BaPt2CuGa4 in #166, neutral platinum-on-gallium antisite (10-fold site), 32-atom supercell | HSE06 hybrid DFT | DOS within ~0.4 eV of EF: 0.326 states/eV per atom